r2SCAN meta-GGA predicts that a (100)-oriented monoclinic MgZnGa surface (C2/m, No. 12) (11.3 Å thick film) has a work function of 3.81 eV.
DFT (PBEsol) gives tetragonal RuNiCu4 (P4/mmm, No. 123) a density of states within about 0.4 eV of the Fermi level of 0.822 states/eV per atom.
optB88-vdW predicts that a two-dimensional (2D) nanosheet of monoclinic Hf2TiTe6 (C2/m, No. 12) (2-layer) has a work function of 4.91 eV.
r2SCAN meta-GGA predicts that a neutral In-on-Sc antisite defect in tetragonal ScRhIn5 (P4/mmm, No. 123) (28-atom simulation cell) has a density of states within about 0.4 eV of the Fermi level of 0.362 states/eV per atom.
HSE06 hybrid DFT gives a (110)-oriented tetragonal NbRhAl2 surface (P4/mmm, No. 123) (8.3 Å thick film) (remark: doubtful: it includes the strain energy of another functional's geometry) a surface energy of 2.07 J/m2.
HSE06 hybrid DFT gives a neutral Hg-on-Te antisite defect (site 5 of 6) in monoclinic Mg3Cd2HgTe6 (Cm, No. 8) (supercell size: 36 atoms, reference: pure elements) (remark: doubtful: it includes the strain energy of another functional's geometry) a formation energy of 2.53 eV.
BEEF-vdW predicts that a Pt dopant on a Ni site in cubic VNi3Se4 (P-43m, No. 215) (1-in-12 replacement) has a density of states within about 0.4 eV of the Fermi level of 0.848 states/eV per atom.
HSE06 hybrid DFT predicts that monoclinic ordered AuInTe1.75Se0.25 (Cm, No. 8) has a mean distance from Te to its 3 nearest neighbours of 2.758 Å and a mean distance from Se to its 3 nearest neighbours of 2.596 Å.
r2SCAN+SOC predicts that rhombohedral TaNbW2C3 (R3m, No. 160) has a density of states within about 0.4 eV of the Fermi level of 0.430 states/eV per atom.
rev-vdW-DF2 predicts that Ga substituting for Ti in NiAs-type TiSe (P63/mmc) (1 in 18) (remark: doubtful: it includes the strain energy of another functional's geometry) has a substitution energy of 2.68 eV.
HSE06 hybrid DFT gives tetragonal K2MgSnTe4 (I-42m, No. 121) a volume of 35.0 Å³/atom.
PBEsol0 predicts that a neutral Te-site vacancy (next to 1 Bi and 5 Sb) in triclinic BiSb5Se6Te3 (P1, No. 1) (30-atom simulation cell) has a calculated widest gap near the Fermi level of 1.383 eV and a calculated gap between filled and empty levels of 1.383 eV.
r2SCAN meta-GGA predicts that a (010)-oriented monoclinic ordered Mg0.2Cd0.8Se0.2Te0.8 surface (Cm, No. 8) (4.5 Å thick film) has an electron affinity of 3.29 eV.
HISS predicts that a (100)-oriented orthorhombic SrS3 surface (Aea2, No. 41) (16.9 Å thick film) (remark: doubtful: it includes the strain energy of another functional's geometry) has a surface energy of 0.30 J/m2.
HSE06 hybrid DFT gives orthorhombic CaMgSe2 (Amm2, No. 38) a formation energy of -1.71 eV/atom.
r2SCAN+D3(BJ) gives a neutral Sc-site vacancy (site 2 of 2) in rhombohedral Y2Sc2GaN5 (R3m, No. 160) (30-atom simulation cell) (remark: doubtful: the moment doesn't fit the electron count, so bands are partly filled on this k-mesh) a net spin moment of the cell of 2.333 μB and a largest spin moment on one atom of 0.354 μB.